Computed values

Compound  Symmetry  System  Functional  Remark  Result
interface-adjacent O vacancy in the SiO2/4H-SiC(1-100) heterostructure  -  a-SiO2 side, 2.0 Å from interface 1, site with 2 Si nearest neighbors  DFT-HSE06  one site in one model; this method missed its lab check  isotropic 29Si hyperfine parameter at the most spin-polarized atom in charge state +1 -225.6 MHz
α-Al2O3(0001) hydroxylated to 15.3 bridging OH/nm²  -  reaction O-H* + SiBr4 → O-SiBr3* + HBr (first ligand exchange), 1.37 nm² surface cell  rev-vdW-DF2//r²SCAN+rVV10  r2SCAN+rVV10 missed its lab check on barriers  E_act (adsorbed reactants → TS) 0.91 eV; energy of the transition state with respect to the infinitely separated reactants 0.42 eV; effective barrier with desorption included (largest climb from any state to a later one along the reaction path) 0.91 eV
In3AlAs4  P-43m, No. 215  substitutional bismuth impurity at the arsenic site, atomically ordered alloy, each species in equilibrium with its pure elemental phase  r²SCAN+rVV10 with HSE06 band edges  not checked against measurements  formation energy with the Fermi level at midgap 1.14 eV; most stable charge state with the Fermi level at midgap 0.00 e
gas-phase ion-pair formation e⁻ + SnCl3(OMe) → SnCl3⁻ + OCH3⁺ (rearranged) + e⁻  -  -  CCSD(T)//ωB97X-D3(BJ)  not checked against measurements  thermochemical onset at 0 K 6.23 eV
V-substituted InGaZnO4 (R3m, 11.1% of the Ga sublattice, 1.4×10²¹ cm⁻³)  -  crystal with separate Ga and Zn layers, neutral dopants in a periodic supercell, undoped r2SCAN lattice parameters, Cs site symmetry, without SOC  DFT-r2SCAN  not checked against measurements; another form is close in energy, and other methods may prefer it  centroid of the second-lowest minority-spin V d band in the conduction band, measured from the valence band maximum 5.07 eV; bottom of the second-lowest minority-spin V d level in the conduction band above the valence band edge 4.97 eV; top of the second-lowest minority-spin V d level in the conduction band above the valence band edge 5.25 eV; filling of the second-lowest minority-spin V d level in the conduction band 0.0 %; V-projected weight of the second-lowest minority-spin V d level in the conduction band 59 %
clean monoclinic ZrO2(-111) slab  -  F atom (bonded to N; one of 3 alike) of intact adsorbed NF3, adsorbed at an areal density of 0.75/nm²  r²SCAN on r²SCAN+rVV10 geometries  at best metastable, as a reacted form is lower  Q_Bader of F (ground state) -0.29 e
reaction Ru(acac)2(CO)2* → Ru(acac)2(CO)* + CO* on Al-terminated RuAl(100) precovered with 14.9 Al per nm²  -  1.61 nm² cell, acac: acetylacetonate  optB88-vdW//rev-vdW-DF2  the same calculation in rev-vdW-DF2 missed its lab check on clean surfaces' barriers; the layer is metastable; the clean surface was searched harder than the layer; it binds differently on the clean surface  change in transition-state energy from the clean surface, with both energies relative to the gas 1.59 eV
β-Si3N4(0001) surface without terminating groups  -  etch step *Si + *NH2 + HBr(g) → *Si-Br + NH3(g) (HBr turning NH2 into NH3; once the site has reacted with 2 HBr), 1.50 nm² supercell  HSE06-D3(BJ)//r²SCAN+rVV10  not checked against measurements; a higher saddle may lie on the way; a ligand bridges two atoms, which the equation doesn't show; includes a rearrangement after desorption; the surface is metastable, as it has a lower form  effective barrier (largest energy rise from an earlier to a later state along the pathway, including desorption) 2.11 eV
bulk solid HfF4  C2/c  etch reaction HfF4(s) + 3 H2O(g) → HfF(OH)3(g) + 3 HF(g)  r²SCAN+rVV10  -  net reaction energy per atom removed 4.34 eV
hydroxylated anatase TiO2(001) surface (4.7 terminal OH/nm²)  -  C atom (in C11H19O2Ti; bonded to 3 H and O) of the adsorbed product of the step O-Ti(C5Me5)(OMe)2* + H2O → O-Ti(C5Me5)(OH)(OMe)* + MeOH (earlier: Ti(C5Me5)(OMe)3 binds at O-H and loses OMe as MeOH), adsorbed at an areal density of 0.78/nm²  r²SCAN ΔSCF on r²SCAN+rVV10 geometries  not checked against measurements; the real surface's full reconstruction is left out; the product may have lower forms  core-level C 1s binding-energy shift (relative to C bonded to 3 H and O in gaseous Ti(C5Me5)(OMe)3) 0.30 eV; initial-state part of the C 1s shift (relative to C bonded to 3 H and O in gaseous Ti(C5Me5)(OMe)3) 1.30 eV; final-state (screening) part of the C 1s shift (relative to C bonded to 3 H and O in gaseous Ti(C5Me5)(OMe)3) -1.00 eV
(111)-oriented polar orthorhombic Hf0.5Zr0.5O2 (space group Pca2_1) between short-circuited (0001)-oriented ruthenium electrodes  -  6 cation planes thick, ordered alloy, hcp Ru strained to fit the film, abrupt single-domain model, polarization counted from cubic fluorite, with Mo in place of all the outermost cations and 1 O added for each outermost cation at its top interface, polarized away from the top interface, planes counted from the interface that the polarization points away from  r²SCAN+rVV10  not checked against measurements  electronic density of states D(EF) in cation layer 1 0.51 per eV per cation; electronic density of states D(EF) in cation layer 2 0.013 per eV per cation; electronic density of states D(EF) in cation layer 3 0.00042 per eV per cation; electronic density of states D(EF) in cation layer 4 0.00029 per eV per cation; electronic density of states D(EF) in cation layer 5 0.0050 per eV per cation; electronic density of states D(EF) in cation layer 6 0.11 per eV per cation
single-layer α-In2Se3-structured In2SeTe2 with atomic planes Se/In/Te/In/Te from the bottom up  -  relaxed from polar initial positions, fourfold metal on the lower side, sixfold on the upper  HSE06 on r²SCAN+rVV10 geometries  not checked against measurements; another form is lower than the polar one  VBM vs. upper vacuum level (at 0.23 of Γ→M) -5.763 eV; CBM at Γ vs. vacuum (top surface) -5.402 eV
GeH4 on Si(111) whose top Si atoms each carry one CH3  -  molecular adsorbate, areal density 0.87 nm⁻²  r²SCAN+rVV10  not checked against measurements  Ead (negative values indicate attraction to the surface) -0.15 eV
zinc-blende GeSi  F-43m  Au on Si's site, ordered model, charge +1  DFT-r2SCAN  rough, as its electronic state depends on the k-points  d(Au–Ge) to the closest Ge atom 2.42 Å; distance from Au to each of its 2nd to 4th closest Ge neighbours 2.51 Å
ZrO2/SiO2/Si(001)  -  Si atom (bonded to 1 O at 1.70 Å and 2 Si at 2.42 to 2.43 Å; 0.0 Å from the defect's centre; 0.1 Å into the Si from the Si/SiO2 interface at the channel's lower face) at a Si dangling bond (backed by two Si and one O) (charge -1; 0.1 Å into the Si from the Si/SiO2 interface at the channel's lower face) in a stack  DFT-HSE06  one small model of the interface  ground-state intrinsic atomic orbital charge q_IAO of Si 0.20 e
α-cristobalite SiO2(101) with 4.9 single silanols per nm²  -  reaction Mg-O-H* + Zr(NMe2)4 → Mg-O-Zr(NMe2)3* + HNMe2 (next cycle's ligand exchange; following O-H* + MgCp2 → O-Mg(C5H5)* + CpH and then O-Mg(C5H5)* + H2O → O-Mg(OH)* + CpH; the grafted Mg is bonded to two O and one OH of the surface), 1.63 nm² cell  transition-state theory on rev-vdW-DF2//r²SCAN+rVV10  r2SCAN+rVV10 missed its lab check on barriers; a barrierless path may exist; a lower path may exist; the products lie above the transition state; the starting surface has a lower form  log10(k/s⁻¹) from the adsorbed state at 100 °C 9.4; log10(k/s⁻¹) from the adsorbed state at 200 °C 10.0; log10(k/s⁻¹) from the adsorbed state at 300 °C 10.5; log10(k/s⁻¹) from the adsorbed state at 400 °C 10.8
ionizing electron–Cr(CO)5(PH3) collision producing Cr(CO)4(PH3) + CO⁺ + 2e in the gas phase  -  -  ωB97M-V//ωB97X-D3(BJ)  not checked against measurements  thermochemical onset at 0 K 15.87 eV
α-AlF3(01-12) with an added AlF3 monomer  -  reaction Al(dmae)3* → Al(dmae)3(g) (dmae = 2-dimethylaminoethoxide) at the added Al atom (originally bonded to 5 F), surface unit cell of 1.92 nm²  ωB97M-V//r²SCAN+rVV10  not checked against measurements  desorption energy (E_des) of the etch product 5.18 eV
protonolysis reaction Mo(NH2)2F4(g) + NH3(g) → Mo(NH2)3F3(g) + HF(g)  -  -  transition-state theory with Eckart tunneling on PBE0-D3(BJ)//ωB97X-D3(BJ)  the same calculation in ωB97M-V missed its lab check on rates  log10 of the high-pressure-limit rate constant (cm³ molecule⁻¹ s⁻¹) at 100 °C -21.1; log10 of the high-pressure-limit rate constant (cm³ molecule⁻¹ s⁻¹) at 200 °C -19.5; log10 of the high-pressure-limit rate constant (cm³ molecule⁻¹ s⁻¹) at 300 °C -18.5; log10 of the high-pressure-limit rate constant (cm³ molecule⁻¹ s⁻¹) at 400 °C -17.7
aqueous SiF-O at a bridgehead of the cage Si(OSiH2O)3SiH  -  reactant, before attack at the bond written as a dash  B3LYP-D4/C-PCM  -  Si(central)–O(leaving) bond length 1.615 Å
silver interstitial in amorphous GeSe  -  net charge +1, Fermi energy at midgap, cell average over ground-state sites  DFT-r2SCAN  not checked against measurements; a learned potential made the glass  formation energy in the Ag-rich limit (bulk Ag reference) 0.15 eV; solution energy relative to a free Ag atom -2.72 eV
amorphous Ga-Zn oxide (Ga:Zn = 2:1)  -  Zn atom (bonded to 4 O at 1.93 to 2.00 Å), defect-free, quenched sample 5  LAK on r²SCAN geometries  such values missed their lab check; a learned potential made the glass; the sign means little, as η is near 1  ⁶⁷Zn C_Q -8.4 MHz
reaction Rh(EtCp)(cod)* → Rh(cyclo[CH2CH2CHCHCH2CHCHCH])(EtCp)* + H* on Rh(211) precovered with 7.9 NH per nm²  -  1.78 nm² cell, cod: 1,5-cyclooctadiene  harmonic transition-state theory on optB88-vdW//rev-vdW-DF2  the same calculation in rev-vdW-DF2 missed its lab check on clean surfaces' barriers; any barrier to entering the layer is left out; may be too fast, as any rise to the separated fragments isn't counted  log10(sr) at 300 °C, with sr the reactive sticking coefficient without blocking by the layer -4.2
WF6 adsorbed on bare IrO2(110)  -  coverage 0.83 per nm², intact  r²SCAN+rVV10  partly dissociated, with a bond stretched by over 18%; the thin slab distorts  q_ads (Bader, net) -0.20 e; work function shift upon adsorption 0.79 eV